Computed values

formula & space group & case & theory & electronic density of states near the Fermi level (within about 0.4 eV) [states/eV per atom] \\
\hline
tetragonal Ni$_{2}$LiP$_{2}$ & I4/mmm & neutral missing Ni atom, 25-site supercell & MS-PBEl & 0.497 \\